{"formula": "4H-SiC", "case": "P–Mg defect pair (P_C–Mg_Si), 4H polytype, charge +1, spin 1, on the quasi-cubic site of C and the quasi-cubic site of Si, about Cs symmetry, nucleus: Si with 4 C at 1.86 to 1.92 Å, 1.89 Å from the atom with the most spin, mean of 2 alike", "xc": "DFT-HSE06", "remark": "the isotropic part lacks core polarization", "principal ²⁹Si hyperfine value (smallest in size) [MHz]": 10.6, "principal ²⁹Si hyperfine value (middle in size) [MHz]": 13.4, "principal ²⁹Si hyperfine value (largest in size) [MHz]": 13.8}